Simulation summary

Crystal & Case & Functional & Remark & Result \\
\hline
Mo(111) with subsurface interstitial H & 1.9 H atoms/nm², most stable site 2.15 to 4.3 Å deep & BEEF-vdW on rescaled rev-vdW-DF2 geometries & - & ΔE_abs for ½ H2(g) → H(abs) (exothermic negative) 0.64 eV \\
subsurface interstitial P under the Ti(0001) surface & 1.9 P atoms/nm², most stable site 2.15 to 4.3 Å deep & r2SCAN+rVV10 on rescaled rev-vdW-DF2 geometries & the same calculation in rev-vdW-DF2 missed its lab check on pure metals; magnetic, but relaxed without spin; a whole plane shifted sideways, so it may depend on the slab's size & energy of absorption per P atom from PH3 gas with release of 3/2 H2 gas (negative if exothermic) -1.82 eV; relative energy (on-surface phosphorus taken as zero) 0.71 eV \\